{"formula": "cubic MgZn7Se8", "sg": "F-43m, #216", "case": "Cl at an interstitial site (Cl_{i}), ordered alloy, elemental reference states for all atomic chemical potentials", "xc": "rev-vdW-DF2 with HSE06 band edges", "remark": "a lower state may be missing; not checked against measurements", "E_form (EF at midgap) [eV]": 1.11, "favored charge state for the Fermi level at the gap center [e]": 1}
{"formula": "zinc blende gallium antimonide", "sg": "F-43m, #216", "case": "Nb substituting for Ga (Nb_{Ga}), chemical potentials referenced to the elemental phases", "xc": "r2SCAN+rVV10 with HSE06 band edges", "remark": "an unsure finite-size correction; not checked against measurements", "E_form (EF at midgap) [eV]": 2.10, "favored charge state for the Fermi level at the gap center [e]": 0.00}
{"formula": "rhombohedral Bi3SbTe6", "sg": "R-3m, #166", "case": "Si at an interstitial site (Si_{i}), ordered alloy, elemental reference states for all atomic chemical potentials", "xc": "hybrid DFT (HSE06)", "remark": "a lower state may be missing; not checked against measurements", "E_form (EF at midgap) [eV]": 1.43, "favored charge state for the Fermi level at the gap center [e]": 4, "defect formation energy of the +4 charge state for EF at the valence band edge [eV]": -0.01, "defect formation energy of the +2 charge state for EF at the valence band edge [eV]": 0.80}
{"formula": "orthorhombic silicon carbodiimide nitride (Si2CN4)", "sg": "Aea2, #41", "case": "Sb substituting for C (Sb_{C}), chemical potentials referenced to the elemental phases", "xc": "hybrid DFT (HSE06)", "remark": "not checked against measurements", "E_form (EF at midgap) [eV]": 3.25, "favored charge state for the Fermi level at the gap center [e]": -1, "defect formation energy of the +1 charge state for EF at the valence band edge [eV]": 3.49, "defect formation energy of the 0 charge state for EF at the valence band edge [eV]": 4.17, "defect formation energy of the -1 charge state for EF at the valence band edge [eV]": 6.14, "defect formation energy of the -2 charge state for EF at the valence band edge [eV]": 11.10}
{"formula": "orthorhombic antimony triselenide", "sg": "Pnma, #62", "case": "Ag substituting for Sb (Ag_{Sb}), substitutional on Wyckoff site 4c, surrounded by 6 selenium atoms at a mean 2.95 Å, atoms taken from and returned to the pure elements", "xc": "rev-vdW-DF2 with HSE06 band edges", "remark": "a lower state may be missing; not checked against measurements", "E_form (EF at midgap) [eV]": 0.84, "favored charge state for the Fermi level at the gap center [e]": -2}
{"formula": "α-arsenic selenide", "case": "vanadium substituting for As, 3-fold Se-coordinated 4e site, d_avg = 2.42 Å, each μ fixed at its elemental-phase value", "xc": "hybrid DFT (HSE06)", "remark": "a hybrid suits this metal reservoir poorly; not checked against measurements", "E_form (EF at midgap) [eV]": -1.50, "favored charge state for the Fermi level at the gap center [e]": 0.00, "defect formation energy of the +1 charge state for EF at the valence band edge [eV]": -1.76, "defect formation energy of the 0 charge state for EF at the valence band edge [eV]": -1.50, "defect formation energy of the -1 charge state for EF at the valence band edge [eV]": -0.21}
{"formula": "cubic InAl3As4", "sg": "P-43m, #215", "case": "W substituting for In (W_{In}), ordered alloy, under the most favorable growth conditions for the defect, Δμ_W = 0 eV and Δμ_In = -0.62 eV relative to the elemental phases", "xc": "r2SCAN with HSE06 band edges", "remark": "not checked against measurements", "E_form (EF at midgap) [eV]": 2.82}
{"formula": "indium(III) antimonide-I", "case": "I substituting for Sb (I_{Sb}), chemical potentials referenced to the elemental phases", "xc": "rev-vdW-DF2 with HSE06 band edges", "remark": "an unsure finite-size correction; not checked against measurements", "E_form (EF at midgap) [eV]": 0.05, "favored charge state for the Fermi level at the gap center [e]": 2}
{"formula": "HfZrO4", "sg": "P21", "case": "Bi on Hf's site, an ordered alloy, with the pure elements as reservoirs", "xc": "rev-vdW-DF2 with HSE06 band edges", "remark": "not checked against measurements", "E_form (EF at midgap) [eV]": 7.52, "favored charge state for the Fermi level at the gap center [e]": -1}
{"formula": "zinc blende aluminium phosphide", "case": "Re substituting for Al (Re_{Al}), chemical potentials referenced to the elemental phases", "xc": "hybrid DFT (HSE06)", "remark": "a hybrid suits this metal reservoir poorly; not checked against measurements", "E_form (EF at midgap) [eV]": 3.44, "favored charge state for the Fermi level at the gap center [e]": 0.00, "defect formation energy of the +2 charge state for EF at the valence band edge [eV]": 2.18, "defect formation energy of the +1 charge state for EF at the valence band edge [eV]": 2.50, "defect formation energy of the 0 charge state for EF at the valence band edge [eV]": 3.44, "defect formation energy of the -1 charge state for EF at the valence band edge [eV]": 5.70}
{"formula": "cubic GaAl3P4", "sg": "P-43m, #215", "case": "Au substituting for Al (Au_{Al}), ordered alloy, elemental reference states for all atomic chemical potentials", "xc": "r2SCAN with HSE06 band edges", "remark": "not checked against measurements", "E_form (EF at midgap) [eV]": 3.07, "favored charge state for the Fermi level at the gap center [e]": -1}
{"formula": "rock salt lead(II) selenide", "case": "La substituting for Pb (La_{Pb}), chemical potentials referenced to the elemental phases", "xc": "hybrid DFT (HSE06)", "remark": "a hybrid suits this metal reservoir poorly; not checked against measurements", "E_form (EF at midgap) [eV]": -4.11, "favored charge state for the Fermi level at the gap center [e]": 1, "defect formation energy of the +1 charge state for EF at the valence band edge [eV]": -4.47}